RPBE on rescaled r2SCAN geometries predicts that interstitial C in RuTi (Pm-3m) (under 1 bar each of CH4 and H2, if no compound forms) (remark: not checked against measurements) has a log₁₀ solubility of C (C/host atomic ratio) at 100 °C of -26.3, a log₁₀ solubility of C (C/host atomic ratio) at 400 °C of -12.2 and a log₁₀ solubility of C (C/host atomic ratio) at 800 °C of -5.4.